Simulation summary

Formula & Case & Method & Remark & Distance from Ga to its nearest atom [Å] \\
\hline
amorphous silicon oxycarbide with 9% C and without H, containing one interstitial Ga atom & in the +2 charge state, mean over the most stable site of each cell & r2SCAN meta-GGA & this method missed its lab check; the glass is a bond-switching model; charge or spin leaves the guest in some cells & 1.98 \\
extra Ga atom in amorphous hydrogenated SiC (SiC:H) containing 42% H & in the 0 charge state, mean over the most stable site of each cell & r2SCAN meta-GGA & this method missed its lab check; the glass is a bond-switching model & 1.83 \\
an extra Ga atom in fluorosilicate glass (SiOF) with 7% F & charge +1, mean over cells' lowest sites & r2SCAN meta-GGA & this method missed its lab check; the glass is a bond-switching model & 2.54 \\
interstitial Ga atom in amorphous hydrogenated silicon nitride, a-SiN:H, containing 20 at.% H & in the +1 charge state, mean over the most stable site of each cell & r2SCAN meta-GGA & this method missed its lab check; the glass is a bond-switching model; the guest binds to a flaw of the glass in some cells & 1.73 \\
additional gallium atom in the amorphous In2O3 matrix & in the +3 charge state, mean over the most stable site of each cell & r2SCAN meta-GGA & this method missed its lab check; a learned potential made the glass & 1.86 \\